Simulation summary

1. TaWSe4 [Pm]: r2SCAN+rVV10 calculated minimum vertical gap between the valence and conduction bands 0.33 eV, calculated Eg^SOC 0.00 eV
2. monoclinic Ca₂CeLiTe₄ [P2/m]: DFT-HSE06 calculated minimum vertical gap between the valence and conduction bands 1.51 eV
3. LaBiAl2O6 [Imm2]: DFT-HSE06 calculated minimum vertical gap between the valence and conduction bands 4.92 eV, calculated Eg^SOC 4.18 eV, calculated direct gap Eg,dir with spin-orbit coupling included 4.38 eV
4. triclinic C₂₈H₃₄N₈O₄Se₂ [P-1]: DFT-HSE06 calculated minimum vertical gap between the valence and conduction bands 3.17 eV, calculated Eg^SOC 3.12 eV
5. orthorhombic K₃O₃Ru [Cmcm]: DFT-HSE06 calculated minimum vertical gap between the valence and conduction bands 2.54 eV
6. monoclinic Ca₂O₆TiV [P2₁/m]: DFT-HSE06 calculated minimum vertical gap between the valence and conduction bands 2.24 eV
7. Ba4AsNI2 [P2/m]: DFT-HSE06 calculated minimum vertical gap between the valence and conduction bands 1.61 eV, calculated Eg^SOC 1.58 eV, calculated direct gap Eg,dir with spin-orbit coupling included 1.58 eV
8. triclinic O₂₄Sc₇V₉ [P1]: DFT-HSE06 calculated minimum vertical gap between the valence and conduction bands 2.55 eV
9. orthorhombic AgKTe₃U [Cmcm]: DFT-HSE06 calculated minimum vertical gap between the valence and conduction bands 1.67 eV
10. trigonal BiCrO₆Po [P-31c]: DFT-r2SCAN calculated minimum vertical gap between the valence and conduction bands 0.51 eV, calculated Eg^SOC 0.45 eV
11. monoclinic LaLi₂Se₄Y [P2/m]: DFT-r2SCAN calculated minimum vertical gap between the valence and conduction bands 2.06 eV
12. triclinic C₃₄H₃₀N₄S₂ [P-1]: DFT-HSE06 calculated minimum vertical gap between the valence and conduction bands 1.29 eV, calculated Eg^SOC 0.81 eV
13. monoclinic CuO₈S₂ [C2/m]: r2SCAN+rVV10 calculated minimum vertical gap between the valence and conduction bands 0.44 eV
14. monoclinic C₂₂H₁₀F₆ [P2₁/c]: DFT-HSE06 calculated minimum vertical gap between the valence and conduction bands 3.11 eV, calculated Eg^SOC 3.11 eV
15. HgGa4Sb4Se [R3m]: DFT-HSE06 calculated minimum vertical gap between the valence and conduction bands 0.55 eV, calculated Eg^SOC 0.32 eV, calculated direct gap Eg,dir with spin-orbit coupling included 0.32 eV
16. triclinic AgInCr₂O₈·2H₂O [P-1]: DFT-HSE06 calculated minimum vertical gap between the valence and conduction bands 2.77 eV, calculated Eg^SOC 2.74 eV
17. monoclinic MgNb₂O₈V₂ [C2]: DFT-HSE06 calculated minimum vertical gap between the valence and conduction bands 2.21 eV
18. trigonal CdCl₆MgSr [P-31c]: DFT-HSE06 calculated minimum vertical gap between the valence and conduction bands 5.86 eV, calculated Eg^SOC 5.84 eV
19. orthorhombic CaF₃H [Cmce]: DFT-HSE06 calculated minimum vertical gap between the valence and conduction bands 9.89 eV, calculated Eg^SOC 9.89 eV
20. orthorhombic H₂Li₂Te [Immm]: DFT-HSE06 calculated minimum vertical gap between the valence and conduction bands 4.23 eV, calculated Eg^SOC 3.53 eV, calculated direct gap Eg,dir with spin-orbit coupling included 4.05 eV
21. CaAuScSe3 [P21/m]: DFT-HSE06 calculated minimum vertical gap between the valence and conduction bands 0.20 eV, calculated Eg^SOC 0.17 eV, calculated direct gap Eg,dir with spin-orbit coupling included 0.17 eV
22. tetragonal La₂O₅PtRa [P4/mbm]: DFT-HSE06 calculated minimum vertical gap between the valence and conduction bands 4.02 eV, calculated Eg^SOC 3.57 eV, calculated direct gap Eg,dir with spin-orbit coupling included 3.77 eV
23. rhombohedral Al₂As₂O₇Yb [R32]: DFT-r2SCAN calculated minimum vertical gap between the valence and conduction bands 0.37 eV, calculated Eg^SOC 0.12 eV
24. TmMo2O7F [P2/c]: DFT-r2SCAN (remark: 4f levels left out) calculated minimum vertical gap between the valence and conduction bands 3.50 eV
25. trigonal Cr₂O₈RhTl [P-3m1]: DFT-HSE06 calculated minimum vertical gap between the valence and conduction bands 2.63 eV, calculated Eg^SOC 2.40 eV, calculated direct gap Eg,dir with spin-orbit coupling included 2.61 eV
26. C24H32CdN4O14S2 [P-1]: DFT-HSE06 calculated minimum vertical gap between the valence and conduction bands 3.90 eV, calculated Eg^SOC 3.90 eV
27. monoclinic FeO₅Se₂ [C2/c]: DFT-HSE06 calculated minimum vertical gap between the valence and conduction bands 2.81 eV
28. C8H12N6NiO6 [P21/c]: DFT-HSE06 calculated minimum vertical gap between the valence and conduction bands 5.22 eV
29. monoclinic In₂Na₂S₃ [C2/m]: DFT-HSE06 calculated minimum vertical gap between the valence and conduction bands 2.31 eV, calculated Eg^SOC 2.31 eV
30. Ca3Y3AgS8 [R-3m]: DFT-HSE06 calculated minimum vertical gap between the valence and conduction bands 1.29 eV, calculated Eg^SOC 1.09 eV
31. CdPtUO6 [P-31c]: DFT-r2SCAN calculated minimum vertical gap between the valence and conduction bands 1.33 eV, calculated Eg^SOC 1.20 eV
32. rhombohedral CrNa₃S₈V₃ [R3m]: DFT-HSE06 calculated minimum vertical gap between the valence and conduction bands 0.94 eV